DFT results

When MgTi3N4 in Cmmm is calculated with r2SCAN, the spread of the SC gap Δ(k) over the FS (r2SCAN, incl. any SOC correction) is 62 %, the r2SCAN London penetration depth λ_L in the clean limit, including any SOC correction is 49 nm, the r2SCAN superconducting coherence length in the clean limit, including any spin-orbit correction is 85 nm, the λ_ep⟨(ħω)²⟩ in r²SCAN, including any correction for spin–orbit coupling is 1100 meV², the r2SCAN logarithmically averaged phonon energy ħω_log, with the spin-orbit coupling correction if any is 32.6 meV and the depairing critical current density in the clean limit is 50 MA/cm².

When CsNbS5 in P21/c is calculated with r2SCANh, of the electrons alone, at long wavelengths, the double refraction is 0.595 and the n is 2.216.